rhombohedral SnZnS2 [R3m], free-standing 2D crystal, number of layers: 4
functional: LDA
remark: doubtful: the gap is so narrow that the bands may be inverted
directionally averaged hole effective mass (harmonic mean): 1.794 m₀

YLuTaNbO8 [P2]
functional: LAK
directionally averaged hole effective mass (harmonic mean): 1.826 m₀

monoclinic In2AlGaS2Te2 [C2]
functional: PBE
directionally averaged hole effective mass (harmonic mean): 0.437 m₀
maximum zone-centre vibrational frequency of the computational cell: 294.1 cm⁻¹

monoclinic AlInPSb [Cm]
functional: PBEsol
directionally averaged hole effective mass (harmonic mean): 0.112 m₀

tetragonal HfZrGe2O8 [I-4]
functional: LDA
directionally averaged hole effective mass (harmonic mean): 2.901 m₀

trigonal WSSe [P-3m1], free-standing 2D crystal, 1 layer thick
functional: LDA
remark: doubtful
directionally averaged hole effective mass (harmonic mean): 2.717 m₀

Ba2MoWO8 [I-4]
functional: r2SCAN
remark: doubtful
directionally averaged hole effective mass (harmonic mean): 3.485 m₀

rhombohedral Y2ScAlO6 [R-3]
functional: vdW-DF-C09
directionally averaged hole effective mass (harmonic mean): 0.940 m₀